Simulation summary

1. reaction AlCpI2* → AlI2* + (Cp)* on Al-terminated D023-ZrAl3(110): RPBE//rev-vdW-DF2 activation barrier relative to the adsorbed reactant 0.42 eV, apparent activation barrier, referenced to the gas-phase reactant -0.67 eV
2. 4H-SiC, Si_i, polytype: 4H, defect charge: +1, total spin: 1/2, approx. defect point group: C1: DD-PBE0 on HSE06 geometries (remark: this charge is never the stable one; probably depends on the cell's size; sensitive to the k-mesh) total spin population on the C atoms 0.26 electrons, total spin population on the Si atoms 0.74 electrons
3. ZnO in P6_3mc, hexagonal wurtzite, hydrostatic pressure held at 4 GPa, stretched along [2-1-10], other stresses kept at their hydrostatic values, stress and strain zeroed after pressurization: RPBE (remark: not checked against measurements) theoretical tensile strength, taken at the first true-stress peak 14.9 GPa, nominal tensile strain at the stress maximum 18.8 %
4. ZrO2:(Ba,Nb) in the polar Pca2₁ phase, on 6.25% and 12.5% of cation sites respectively, fully relaxed, single Zr26Nb4Ba2O64 SQS: HSE06 (remark: not checked against measurements) computed energy gap (counting any defect levels) 4.19 eV
5. La2O3(0001) (hexagonal phase, clean surface), C atom (bonded to 3 H and O) of intact adsorbed MeOH, coverage = 0.83/nm2: r²SCAN ΔSCF on r²SCAN+rVV10 geometries (remark: not checked against measurements; at best metastable, as a reacted form is lower; a little less sure, as it converged slowly) C 1s XPS chemical shift from C bound to 3 H and one O in gaseous methanol -1.36 eV, final-state (screening) part of the C 1s shift (relative to C bonded to 3 H and O in gaseous MeOH) -1.42 eV
6. reaction ScCp2Cl* → Sc(cyclo[CCHCHCHCH])CpCl* + H* on Al/Sc-terminated Al3Sc(111) precovered with 6.9 CH3 per nm², simulation cell of 2.03 nm² in the surface plane: harmonic transition-state theory on rev-vdW-DF2 (remark: this method missed its lab check on clean surfaces' barriers; the barrier may be far too high, as the path may not begin at the reactant's lowest pose; the surface itself rearranges; the layer rearranges into a higher form than its reference, and a lower one may exist; may be too fast, as any rise to the separated fragments isn't counted) decadic logarithm of the forward rate coefficient in s⁻¹ at 200 °C -4.9, decadic logarithm of the forward rate coefficient in s⁻¹ at 300 °C -1.8, decadic logarithm of the forward rate coefficient in s⁻¹ at 400 °C 0.4, log10 of the reactive sticking coefficient at 300 °C, neglecting site blocking by the layer -13.5
7. monoclinic ZrO2, Mn_Zr, charge -2, spin 5/2, about C1 symmetry, nucleus: Zr with 7 O at 1.97 to 2.33 Å, 3.85 Å from the atom with the most spin: PBEsol on HSE06 geometries (remark: not checked against measurements) ⁹¹Zr quadrupole coupling constant CQ -21.7 MHz
8. amorphous Ga-Zn mixed oxide with a molar Ga-to-Zn ratio of 2:1, O atom (bonded to 3 Ga at 1.81 to 1.88 Å), quenched sample no. 4, free of defects: LAK on r²SCAN geometries (remark: such values missed their lab check; a learned potential made the glass) nuclear quadrupole coupling constant C_Q of ¹⁷O 4.70 MHz
9. interstitial H in amorphous In-Ga oxide (In:Ga = 1:5): DD-PBE0 (remark: a learned potential made the glass; the activation energy is too high, to judge by measurements) standard deviation over samples of the long-range migration barrier from the deepest site, charge +1 0.12 eV
10. the reaction Cu(P(CH3)3)(acac)* + H* → Cu(P(CH3)3)* + Hacac* on Al/Cu-terminated η2-CuAl(001) (axes b < c < a), Hacac: acetylacetone (enol), acac: acetylacetonate: harmonic transition-state theory on rev-vdW-DF2 (remark: this method missed its lab check on barriers; the path's real top is probably higher; only an estimate, as no saddle converged) log10 of the site-normalized forward rate constant in s⁻¹ at unit coverages, 200 °C -2.7, log10 of the site-normalized forward rate constant in s⁻¹ at unit coverages, 300 °C 0.1, log10 of the site-normalized forward rate constant in s⁻¹ at unit coverages, 400 °C 2.0, log10 of the reverse rate constant in s⁻¹ at 300 °C, per site at unit coverages -0.7
11. the reaction CH3CH(CH3)OH* → CH3CH(CH3)O* + H* on Mo(110) precovered with 1.1 PhMe per nm², 1.75 nm² cell: harmonic transition-state theory on rev-vdW-DF2 (remark: this method missed its lab check on clean surfaces' barriers; any barrier to entering the layer is left out; may be too fast, as any rise to the separated fragments isn't counted) log10 of the reactive sticking coefficient at 300 °C, neglecting site blocking by the layer 0.0
12. near-interface V_Si in the ZrO2/SiO2/Si(001) gate stack, 7.2 Å into the silicon beneath its SiO2-covered top (001) surface (interface 1), position bonded to 4 Si: HSE06 (remark: one site in one model) net spin magnetic moment in charge state +2 0.00 μ_B, minimum Si–Si distance across the vacancy (q = +2) 3.73 Å
13. TiI4/SiH3N(CH3)2 thermal ALD process for TiSi2 on Si-terminated TiSi2(111) (C54 phase), doses: 10 Pa for 2 s then 100 Pa for 10 s, with 5 s purges: a mean-field microkinetic model on rev-vdW-DF2 (worse than guessing on published processes) (remark: this model missed its lab check; some by-products' volatility is assumed; saturation is unsure, as dense layers rebuild the surface; no growth of TiSi2, with solid C favoured; that may be false, as this functional puts deposition too far uphill) net Si gain per ALD cycle at a substrate temperature of 200 °C 0.00 atoms/nm², net Ti gain per ALD cycle at a substrate temperature of 200 °C 0.00 atoms/nm²
14. amorphous oxide with a metal composition of In:Ga:Zn = 2:1:1, In atom (bonded to 7 O; 3.19 Å from the defect) at interstitial H (charge -1; as H on metal; nearest metals In at 1.8 Å, In at 2.1 Å, In at 2.8 Å, Ga at 3.1 Å and In at 3.2 Å): LAK on r²SCAN geometries (remark: such values missed their lab check, which had only other elements; a learned potential made the glass; usually not the lowest form at this charge) ¹¹⁵In C_Q -257 MHz
15. amorphous Al2O3 on bixbyite In2O3(001), Al atom (bonded to 4 O at 1.71 to 1.81 Å; 2.5 Å from the defect's centre; 0.7 Å into the amorphous Al2O3 from the interface) at an O vacancy (charge +2; 1.9 Å into the amorphous Al2O3 from the interface) in a stack: PBEsol ΔSCF on HSE06 geometries (remark: atoms' shifts narrowly missed their lab check; one small model of the interface; includes a wider rearrangement of the stack; the frozen core made Al's shifts 12% off in test molecules) ΔEB(Al 2p) referenced to the average line position inside the a-Al2O3 layer without the defect -0.49 eV, Al 2p initial-state shift with respect to the average binding energy in the interior of the amorphous Al2O3 without the defect -0.30 eV, final-state contribution to the Al 2p core-level shift relative to the mean line inside defect-free amorphous Al2O3 -0.19 eV
16. amorphous oxide with a metal composition of In:Ga:Zn = 2:1:3, Zn atom (bonded to 4 O; 2.82 Å from the defect) at an O vacancy with one H 2.6 Å away (charge -1; as H on metal; the missing O was bonded to 3 In and 1 Zn; the metals nearest to the vacant site are In at 1.8 Å, Zn at 2.3 Å, In at 2.3 Å, In at 2.6 Å and Zn at 2.8 Å): LAK on r²SCAN geometries (remark: such values missed their lab check; a learned potential made the glass; it may ionize in a larger cell; metals trap two of the electrons, and in HSE06 such forms are almost never as stable as charge +1) QCC C_Q for Zn-67 19.6 MHz